Calculated properties

Formula & Symmetry & Case & Method & Remark & Result \\
\hline
monoclinic Ga2O3 & - & Au_Ga, 1 × 10²⁰ charge-neutral defects per cm³ on octahedral gallium sites & r2SCAN + T-matrix and Boltzmann transport & this method missed its lab check & mean phonon relaxation rate due to defect scattering at 1.5 THz 3.7 ns⁻¹; mean phonon relaxation rate due to defect scattering at 2 THz 18 ns⁻¹; mean phonon relaxation rate due to defect scattering at 3 THz 100 ns⁻¹; mean phonon relaxation rate due to defect scattering at 4 THz 82 ns⁻¹; mean phonon relaxation rate due to defect scattering at 6 THz 78 ns⁻¹ \\
4H-SiC & P6_3mc & Li_C, 4H, C k site, +1 charge state, off-center Li, resembling a vacancy–interstitial pair, free-carrier scattering neglected, defect concentration 1×10²⁰ cm⁻³ & HSE06 (partly with r2SCAN force constants) + T-matrix and Boltzmann transport & the same calculation in r2SCAN missed its lab check on dopants that give free carriers; the defect's scattering is probably a little low; from a small supercell, whose images affect the defect strongly & mean phonon relaxation rate due to defect scattering at 2 THz 1.3 ns⁻¹; mean phonon relaxation rate due to defect scattering at 3 THz 9.2 ns⁻¹; mean phonon relaxation rate due to defect scattering at 4 THz 52 ns⁻¹; mean phonon relaxation rate due to defect scattering at 6 THz 260 ns⁻¹; mean phonon relaxation rate due to defect scattering at 8 THz 160 ns⁻¹; mean phonon relaxation rate due to defect scattering at 12 THz 160 ns⁻¹ \\
ZnInGaO4 & R3m & Ce on Ga's site, ordered model, charge +1, no free-carrier scattering, 1e20 defects/cm³ & HSE06 (partly with r2SCAN force constants) + T-matrix and Boltzmann transport & the same calculation in r2SCAN missed its lab check on dopants that give free carriers; the defect's scattering is probably a little low; the real, disordered material conducts heat much less well & mean phonon relaxation rate due to defect scattering at 0.5 THz 0.017 ns⁻¹; mean phonon relaxation rate due to defect scattering at 1 THz 0.34 ns⁻¹; mean phonon relaxation rate due to defect scattering at 1.5 THz 3.0 ns⁻¹; mean phonon relaxation rate due to defect scattering at 2 THz 27 ns⁻¹; mean phonon relaxation rate due to defect scattering at 3 THz 71 ns⁻¹; mean phonon relaxation rate due to defect scattering at 4 THz 40 ns⁻¹ \\